compound	symmetry	functional	remark	energy of mixing from MgSn3O4 and MgGe3O4 in the I4mm structure [meV/atom]
MgSnGe2O4	I4mm	HSE06	doubtful: it includes the strain energy of another functional's geometry	11.54